Computed values

amorphous SiO$_2$ film surface with an areal OH density of 4.1/nm², reaction O-H* + Mo(PhEt)2 → O-Mo(PhEt)(PhEt·H)* (Mo(PhEt)2 = bis(ethylbenzene)molybdenum) at a full inhibitor layer of acetic acid (bound by AcOH + OH* → C2H3O2* + H2O; 3.4 per nm²), less one molecule per cell,, 1.45 nm² cell by r²SCAN+rVV10 (remark: not checked against measurements; an unconfirmed saddle; one patch of a glass that a learned potential made; the slab has a lower form) → E$_{TS}$ relative to the separated reactants 1.39 eV, transition-state destabilization by the inhibitor (positive if raised), inhibited minus uninhibited surface at their respective best sites 1.49 eV
amorphous Al$_2$O$_3$ film surface with an areal OH density of 7.2/nm², reaction O-H* + MoCp2H2 → O-MoH2(C5H5)* + CpH (MoCp2H2 = bis(cyclopentadienyl)dihydridomolybdenum) at a full inhibitor layer of (dimethylamino)trimethylsilane (bound by SiMe3(NMe2) + H* → SiC3H9* + C2H7N; 2.7 per nm²), less one molecule per cell,, 1.11 nm² cell by optB88-vdW//r²SCAN+rVV10 (remark: not checked against measurements; one patch of a glass that a learned potential made; the slab has a lower form) → E$_{TS}$ relative to the separated reactants 1.06 eV, activation barrier relative to the adsorbed state 2.14 eV, transition-state destabilization by the inhibitor (positive if raised), inhibited minus uninhibited surface at their respective best sites 0.74 eV, reaction energy from the separated reactants to the adsorbed products 0.15 eV, energy of the separated products relative to the separated reactants 0.38 eV
bare Ru(0001), reaction [C2H5O]* + Ru(chd)(CO)3 → [C2H5O]Ru(chd)(CO)2* + CO (Ru(chd)(CO)3 = tricarbonyl(1,3-cyclohexadiene)ruthenium) at a full inhibitor layer of ethanol (bound by EtOH → C2H5O* + ½ H2; 5.7 per nm²), 1.57 nm² cell by rev-vdW-DF2//r²SCAN+rVV10 (remark: not checked against measurements; the top may be a constrained point on the way into the layer) → E$_{TS}$ relative to the separated reactants 2.23 eV
methylated silica glass (SiCOH) with equal numbers of methyl groups and Si atoms (simulation cell Si$_{22}$C$_{22}$O$_{33}$H$_{66}$), reaction Si-O + H2 → Si-H + H-O of one molecule with one Si-O bond, at one 1.63 Å bond picked as typical, with the attacked Si bonded to 3 O and 1 C, and the leaving O to 2 Si at an angle of 133° to the bond by rev-vdW-DF2 on r²SCAN+rVV10 geometries (remark: barely checked against measurements; the glass is a bond-switching model; probably about 0.2 eV too low, to judge by coupled cluster on molecules) → TS energy (relative to the isolated molecule and bare glass) 2.57 eV, barrier to reaction from the molecule's energetically most favourable state beside the bond 2.44 eV
amorphous Si$_3$N$_4$, surface groups: 4.3 NH$_2$/nm² + 4.3 NH/nm², reaction [C6H4N3]* + Ru(tmm)(CO)3 → [C6H4N3]Ru(tmm)(CO)2* + CO (Ru(tmm)(CO)3 = tricarbonyl(trimethylenemethane)ruthenium) at a full inhibitor layer of benzotriazole (bound by benzotriazole + NH2* → C6H4N3* + NH3; 3.4 per nm²), 1.16 nm² cell by HSE06-D3(BJ)//r²SCAN+rVV10 (remark: not checked against measurements; from a constrained structure, not a true saddle; its edge-sharing tetrahedra may be unusually reactive; one patch of a glass that a learned potential made; the slab has a lower form) → E$_{TS}$ relative to the separated reactants 3.68 eV, activation barrier relative to the adsorbed state 4.31 eV
bare W(110), reaction C5HF6O2* + H2 → Hhfac + H* at a full inhibitor layer of hexafluoroacetylacetone (enol) (bound by Hhfac → C5HO2F6* + ½ H2; 2.0 per nm²), 1.48 nm² cell by r²SCAN+rVV10 (remark: this method missed its lab check on layers' densities and losses) → E$_{TS}$ relative to the separated reactants 0.74 eV, maximum activation energy from any minimum along the reaction path 2.25 eV, reaction energy from the separated reactants to the adsorbed products 0.21 eV, energy of the separated products relative to the separated reactants 3.64 eV, energy required to desorb the gaseous product 3.43 eV
amorphous TiO$_2$ film surface with an areal OH density of 4.1/nm², reaction O-H* + MoCl5 → O-MoCl4* + HCl at a full inhibitor layer of aniline (bound by aniline + OH* → C6H6N* + H2O; 2.7 per nm²), 1.46 nm² cell by r²SCAN+rVV10 (remark: not checked against measurements; from a constrained structure, not a true saddle; one patch of a glass that a learned potential made; the products lie above the transition state) → E$_{TS}$ relative to the separated reactants -0.59 eV, transition-state destabilization by the inhibitor (positive if raised), inhibited minus uninhibited surface at their respective best sites 0.39 eV
pristine Mo(110), reaction [CH2O]* + Mo(NtBu)2(NMe2)2 → NMe2* + [CH2O]Mo(NtBu)2(NMe2)* (Mo(NtBu)2(NMe2)2 = bis(tert-butylimido)bis(dimethylamido)molybdenum) at a full inhibitor layer of trimethoxy(propyl)silane (bound by Si(nPr)(OMe)3 → SiC5H13O2* + CH2O* + ½ H2; 2.0 per nm²), less one molecule per cell,, 1.54 nm² cell by r²SCAN+rVV10 (remark: not checked against measurements) → E$_{TS}$ relative to the separated reactants -0.38 eV, activation barrier relative to the adsorbed state 0.85 eV, reaction energy from the separated reactants to the adsorbed products -1.25 eV
bare TiN(100), reaction [C5HF6O2]* + MoCl5 → Cl* + [C5HF6O2]MoCl4* at a full inhibitor layer of hexafluoroacetylacetone (enol) (bound by Hhfac → C5HO2F6* + ½ H2; 2.8 per nm²), 1.78 nm² cell by rev-vdW-DF2//r²SCAN+rVV10 (remark: not checked against measurements; from a constrained structure, not a true saddle) → E$_{TS}$ relative to the separated reactants 3.10 eV
pristine Cu(111), reaction [C5H7O2]* + HfCp(NMe2)3 → NMe2* + [C5H7O2]Hf(C5H5)(NMe2)2* (HfCp(NMe2)3 = (cyclopentadienyl)tris(dimethylamido)hafnium) at a full inhibitor layer of acetylacetone (enol) (bound by Hacac → C5H7O2* + ½ H2; 2.7 per nm²), less one molecule per cell,, 1.48 nm² cell by rev-vdW-DF2//r²SCAN+rVV10 (remark: not checked against measurements; an unconfirmed saddle) → E$_{TS}$ relative to the separated reactants -0.04 eV, activation barrier relative to the adsorbed state 0.89 eV
phosphosilicate glass with one P to eight Si (modelled as Si32P4O74), reaction P=O + H2O → P(OH)-OH of one molecule with one P=O bond, at one 1.46 Å bond picked as typical, with the attacked P bonded to 4 O, and the double bond's O to 1 P by r²SCAN+rVV10 (remark: barely checked against measurements; the glass is a bond-switching model; probably about 0.2 eV too low, to judge by coupled cluster on molecules) → TS energy (relative to the isolated molecule and bare glass) 1.02 eV, barrier to reaction from the molecule's energetically most favourable state beside the bond 1.63 eV
amorphous HfO2 with 6.7 OH per nm², reaction O-H* + HfCp(NMe2)3 → O-Hf(C5H5)(NMe2)2* + HNMe2 (HfCp(NMe2)3 = (cyclopentadienyl)tris(dimethylamido)hafnium) at a full inhibitor layer of isopropanol (bound by iPrOH + OH* → C3H7O* + H2O; 5.0 per nm²), 1.19 nm² cell by rev-vdW-DF2//r²SCAN+rVV10 (remark: not checked against measurements; a surface atom is drawn up, over an unknown barrier; from a constrained structure, not a true saddle; one patch of a glass that a learned potential made) → E$_{TS}$ relative to the separated reactants 5.85 eV, activation barrier relative to the adsorbed state 6.54 eV, transition-state destabilization by the inhibitor (positive if raised), inhibited minus uninhibited surface at their respective best sites 7.25 eV
Si$_{0.5}$Ge$_{0.5}$(100)-(2×1) slab with every dimer atom bonded to a single Cl, etch step (*Ge)(*Si)SiCl2 + Cl(g) → (*Si)SiCl3 + *Ge• (Cl• breaking the Si-Ge back bond, from the Si side; once the site has reacted with 1 Cl2), 1.22 nm² cell by HSE06-D3(BJ)//r²SCAN+rVV10 (remark: this method missed its lab check on barriers; includes the strain of a crowded layer; its electronic state is in doubt; one random arrangement of the alloy; semilocal DFT tends to lower or remove radicals' barriers; the saddle covers only a later part of the step; without the halogen atom's spin-orbit coupling) → transition state energy with respect to the separated reactants -1.35 eV
clean Ge(001)-2×1, reaction AsH3(g) → AsH2* + H* (dissociative adsorption; AsH2 goes to the Ga atom and H to the Ge atom) at the two atoms of one dimer (bare Ge and bare Ga), 2.56 nm² cell by r²SCAN+rVV10 (remark: this method missed its lab check on barriers; a higher saddle may lie on the way) → E$_{TS}$ relative to separated reactants 0.03 eV, E$_a$,rev 1.32 eV
pristine Pt(111), reaction HfCp2Me2 → C12H15Hf* + H* (by C-H scission; HfCp2Me2 = bis(cyclopentadienyl)dimethylhafnium), 1.07 nm² cell by r²SCAN+rVV10 (remark: this method missed its lab check on barriers; its electronic state is in doubt) → E$_{TS}$ relative to the separated reactants -1.96 eV
amorphous Si$_{36}$F$_8$O$_{68}$ representing fluorosilicate glass (SiOF) with 7 at.% F, reaction Si-F + HBr → Si-Br + HF of one molecule with one Si-F bond, at one 1.59 Å bond picked for a low transition state, with the attacked Si bonded to 1 F and 3 O, and the leaving F to 1 Si by r²SCAN+rVV10 (remark: barely checked against measurements; the glass is a bond-switching model; probably about 0.2 eV too low, to judge by coupled cluster on molecules) → TS energy (relative to the isolated molecule and bare glass) 1.40 eV, barrier to reaction from the molecule's energetically most favourable state beside the bond 1.66 eV
hydroxylated m-ZrO$_2$($\bar{1}$11) with 4.5 bridging OH/nm², reaction O-H* + Ru(EtCp)2 → O-Ru(EtCp)* + EtCpH (Ru(EtCp)2 = bis(ethylcyclopentadienyl)ruthenium) at a full inhibitor layer of bis(dimethylamino)dimethylsilane (bound by SiMe2(NMe2)2 + H* → SiC4H12N* + C2H7N; 2.3 per nm²), 1.33 nm² cell by ωB97M-V//r²SCAN+rVV10 (remark: not checked against measurements; from a constrained structure, not a true saddle; the reference layer relaxed to a lower form) → E$_{TS}$ relative to the separated reactants 6.29 eV, activation barrier relative to the adsorbed state 6.96 eV, transition-state destabilization by the inhibitor (positive if raised), inhibited minus uninhibited surface at their respective best sites 5.28 eV
amorphous Al2SiO5, reaction Si-O + H2O → Si-OH + H-O of one molecule with one Si-O bond, at one 1.61 Å bond picked for a low transition state, with the attacked Si bonded to 4 O, and the leaving O to 1 Si and 1 Al at an angle of 122° to the bond by PBE0-D3(BJ) on r²SCAN+rVV10 geometries (remark: barely checked against measurements; a learned potential made the glass; other bonds change too; probably about 0.2 eV too low, to judge by coupled cluster on molecules; the search is unsure in glasses with a metal; the attacked bond doesn't fully break) → TS energy (relative to the isolated molecule and bare glass) -0.33 eV